Simulation summary

compound; symmetry; system; functional; remark; result
Ti₃N₂O₃; Cm; -; r2SCAN meta-GGA; -; "lattice constant a 9.705 Å; lattice constant b 3.831 Å; lattice constant c 9.845 Å; β of the conventional cell 90.51 °"
Pt₂GaSb(1 0 0) slab; Pmn2₁; 5.7 Å film; PET-OMat-S (machine-learned potential); -; surface energy 0.9 J/m²
ordered HgS₀.₅Se₀.₅; P3m1; -; SevenNet-l3i5 (machine-learned potential); without LO-TO splitting; top optical phonon 226 cm⁻¹
HfVH₄; R3̄m; neutral vanadium-site vacancy (v_V), 24-atom cell, from the pure elements; MACE-MPA-0 (machine-learned potential); -; defect formation energy 0.9 eV
ordered Hf₀.₅Ti₀.₅Te₂; -; neutral Te-site vacancy (V_Te) (next to 2 Hf and 1 Ti) in a sheet, 36-atom cell; r2SCAN+D3(BJ); -; work function 4.7 eV
AlSc2InN4; I4/mmm; S substituting for N (next to 1 Al, 1 In and 4 Sc), 1 in 16; DFT (PBEsol); -; substitution energy 1.8 eV
HfSn₂(0001) slab; P6₂22; 5.1 Å film; DFT (PBE); -; work function 3.9 eV
ordered PtSSe₀.₅Te₀.₅; Cm; -; r2SCAN meta-GGA; -; density of states within about 0.2 eV of the Fermi level 0.183 states/eV per atom
ordered Ta₀.₅Nb₀.₅C; P6̄m2; neutral Nb-site vacancy (V_Nb), 32-atom cell, from the pure elements; PET-MAD-S 1.6 (machine-learned potential); -; defect formation energy 5.0 eV
WMoC; P3m1; -; PET-MAD-S 1.6 (machine-learned potential); -; volume 12 Å³ per atom
Li₄WO₄(1 0 1) slab; I4/m; 11.6 Å film; DFT (PBEsol); -; surface energy 0.3 J/m²
ordered Ga₀.₅Al₀.₅Bi; P1; -; DFT (PBE); -; "lattice constant a 4.551 Å; lattice constant b 7.476 Å; lattice constant c 12.01 Å"
β-Si₃N₄(0001) slab; -; 5.8 Å film; PBE0@PBE; -; ionization potential 7.5 eV
Hf₃SSe₅; R3; -; rSCAN; doubtful: it includes the strain energy of another functional's geometry; energy of formation -1.6 eV per atom
AuCuIn4; I422; (100) surface, 10.2 Å film; PET-MAD-S 1.6 (machine-learned potential); -; surface energy 0.6 J/m²
trigonal Cs3Sb2Br9; P-3m1; Sn substituting for Sb, 1 in 4; PBE+D3(BJ); doubtful: it includes the strain energy of another functional's geometry; substitution energy -0.2 eV
ordered In₀.₅Ga₀.₅As₀.₅Sb₀.₅(112̄0) slab; R3m; 8.8 Å film; LAK; -; calculated band gap 1.2 eV
Ga₂NAs(112̄0) slab; P3m1; 5.4 Å film; PBE+D3(BJ); -; electron affinity 4.6 eV
OsZr; Pm3̄m; neutral Zr on the Os site (Zr_Os), 32-atom cell; DFT (PBE); -; density of states within about 0.4 eV of the Fermi level 0.426 states/eV per atom
Ga₆NP₂As₃; Cm; -; PET-MAD-S 1.6 (machine-learned potential); -; bulk modulus 79 GPa
ordered Sn₀.₅Ge₀.₂₅Si₀.₂₅O₂; Cmmm; -; PBE+D3(BJ); -; "calculated widest gap near the Fermi level 1.373 eV; calculated gap between filled and empty levels 1.373 eV"
MnHgSSe(112̄0) slab; P3m1; 4.1 Å film; DFT (PBEsol); -; surface energy 0.3 J/m²
W₂MoGeSi₅; Cm; -; PET-OMAD-S (machine-learned potential); -; "shear modulus (Hill average) 160.9 GPa; Young's modulus (Hill average) 383.2 GPa; Poisson's ratio (Hill average) 0.191; longitudinal speed of sound in a polycrystal 6.771 km/s; transverse speed of sound in a polycrystal 4.187 km/s; elastic Debye temperature 575.9 K"
Mn₃Sn; -; (0001) slab, about 8 Å thick; PBE+D2; -; net moment 1.6 μB per atom
Zr₂Si(1 0 1) slab; I4/mcm; 8.2 Å film; DFT (PBE); -; work function 2.9 eV
Ga2Al3P4As; R3m; (11-20) surface, 7.8 Å film; DFT (PBEsol); -; ionization potential 5.5 eV
R8 Si(112̄0) slab; -; 7.0 Å film, hydrogen-capped; DFT (PBEsol); -; surface energy relative to the bulk and H2 molecules 0.165 J/m²
Fe₃CoPdNi; Amm2; Pt incorporated on the Pd sublattice (Pt_Pd), 16.7% Pt; DFT (PBE); -; "density of states within about 0.4 eV of the Fermi level 0.926 states/eV per atom; spin polarisation near the Fermi level -54.33 %; net spin moment of the cell 63.9 μB; largest spin moment on one atom 2.856 μB"
TiCoSi; P6̄2m; -; DFT (PBEsol); doubtful: it includes the strain energy of another functional's geometry; energy of formation -0.9 eV per atom
ordered AlSe₀.₅S₀.₅; R3m; -; MACE-MPA-0+D3(BJ) (machine-learned potential); -; volume 23 Å³ per atom
ordered MoSi₀.₅Ge₀.₅; -; (100) slab, about 10 Å thick; DFT (PBE); -; density of states within about 0.2 eV of the Fermi level 0.784 states/eV per atom
Cd4ZnS3Se2; Cm; As substituting for S (site 1 of 3), 1 in 9; rSCAN; doubtful: it includes the strain energy of another functional's geometry; substitution energy 2.5 eV